Simulation summary

* BaCdOS [P63mc], (11-20) surface, 4.2 Å film: DFT-r2SCAN ionization energy 4.68 eV
* CsHgBrI2 [P21/m], (100) surface, 7.8 Å film: HISS ionization energy 6.86 eV
* KPbF2Br [Cmcm], (100) surface, 11.9 Å film: vdW-DF-cx ionization energy 6.03 eV
* strontium cadmium antimonide Sr$_2$CdSb$_2$ [Cmc2$_1$, No. 36], (100) slab, t$_{film}$ = 7.1 Å: DFT-HSE06 ionization energy 4.19 eV
* LiAlP$_2$S$_6$, point defect $\mathrm{Se_{P}}$ in a sheet, 1 out of 8: sX-LDA (remark: doubtful) ionization energy 6.20 eV
* Nb2Mo3Se10 [Cm], sheet, 1 layer: rVV10 ionization energy 5.56 eV
* NaBaAgSnSe$_4$ [I$\bar{4}$, No. 82], (100) slab, t$_{film}$ = 11.1 Å: PBEsol+D3(BJ)+SOC ionization energy 5.42 eV
* cesium lead chloride CsPb$_2$Cl$_5$ [Immm, No. 71], (100) slab, t$_{film}$ = 10.8 Å: HSEsol ionization energy 6.79 eV
* KTlSe2 [I4/mcm], (100) surface, 12.0 Å film: DFT (LDA) ionization energy 5.79 eV
* SrZnO2 [Pnma], (100) surface, 11.6 Å film: DFT (LDA) ionization energy 4.85 eV
* Rb$_5$Cl$_4$I [I4/mmm, No. 139], (110) slab, t$_{film}$ = 10.1 Å: DFT-r2SCAN ionization energy 5.75 eV
* hafnium titanium sulfide HfTiS$_4$ [C2/m, No. 12], sheet, 3L: HISS ionization energy 7.03 eV
* magnesium copper arsenide MgCuAs [P6$_3$mc, No. 186], (10$\bar{1}$0) slab, t$_{film}$ = 7.1 Å: DFT-HSE06 ionization energy 4.61 eV
* MoSeTe [P6$_3$mc, No. 186], sheet, 1 ML: DFT (LDA) (remark: doubtful) ionization energy 5.75 eV
* β-TaNO [P2$_1$/c, No. 14], (110) slab, t$_{film}$ = 10.5 Å: DFT-HSE06 ionization energy 5.99 eV
* Li$_2$GeF$_6$ [P4$_2$/mnm, No. 136], (001) slab, t$_{film}$ = 8.8 Å: DFT-HSE06 ionization energy 10.10 eV
* Mg$_3$Se$_2$Te [Cc, No. 9], (010) slab, t$_{film}$ = 6.5 Å: HISS ionization energy 6.63 eV
* magnesium vanadium oxide MgVO$_3$ [Cmcm, No. 63], (110) slab, t$_{film}$ = 14.0 Å: DFT (LDA) ionization energy 4.12 eV
* potassium manganese fluoride KMnF$_3$ [P2$_1$/m, No. 11], (100) slab, t$_{film}$ = 8.8 Å: DFT-PBEsol (remark: not the ground state) ionization energy 3.80 eV
* HPbOI [C2/m], sheet, 2 layers: DFT-HSE06 ionization energy 6.22 eV
* PoGa$_2$Se$_4$ [I4/m, No. 87], (100) slab, t$_{film}$ = 11.3 Å: LAK ionization energy 5.77 eV
* strontium silver telluride SrAg$_2$Te$_2$ [C2/c, No. 15], (001) slab, t$_{film}$ = 10.1 Å: HISS ionization energy 5.43 eV
* Mn$_2$GeI$_6$, sheet: DFT-r2SCAN ionization energy 6.11 eV
* beryllium mercury zinc selenide Be$_2$HgZnSe$_4$ [Cm, No. 8], (010) slab, t$_{film}$ = 7.7 Å: DFT-HSE06 ionization energy 6.31 eV